DFT results

## trigonal AuCu3Sn2Bi2 in P3m1, No. 156, neutral Bi-site vacancy (V_Bi) (next to 3 Au and 3 Cu), periodic cell with 32 atoms
DFT (PBEsol) results
density of electronic states g(E) within roughly 0.4 eV on either side of the Fermi level: 0.403 states/eV per atom